Within r²SCAN, Nb2Pd9In (P4/mmm, no. 123) (remark: metallic, and in good metals electrons carry most of the heat) is found to have a Pugh's ratio B/G of 2.56, a longitudinal wave velocity of 5.07 km s⁻¹, a S-wave velocity VS of 2.57 km s⁻¹, an average elastic wave velocity vm of 2.88 km s⁻¹, a Debye characteristic temperature of 344 K and a minimal lattice thermal conductivity (k_min) of 0.91 W m-1 K-1.